Simulation summary

MACE-MPA-0 (machine-learned potential) gives SiC7 (P-43m) a cell volume per atom of 6.8 A^3/atom.
PBE0 gives Ga3AlAs4 (P3m1) a computed minimum direct band gap of 2.018 eV. In the lab, Ga0.75Al0.25As (alloy, F-43m) shows a band gap of 1.81 eV (film, 300 K, direct, reflectivity).
r2SCAN+D3(BJ) gives Sr6GaN5 (P6_3/mcm) a C13 of 31.51 GPa, a C33 of 136.2 GPa, a C44 of 20.87 GPa, a Poisson's ratio (Hill) of 0.297, a longitudinal sound velocity vl (polycrystalline) of 4.995 km/s and an aggregate shear-wave velocity VS of 2.683 km/s.
PET-OMat-S (machine-learned potential) gives ScGaAl4N6 (Cm) a lowest ω_opt(Γ) (< 0 if imaginary) of 186.5 cm-1.